DFT results

Within hybrid DFT (HSE06), NpIn3 [Pm-3m] is found to have a calculated band gap of 0.00 eV.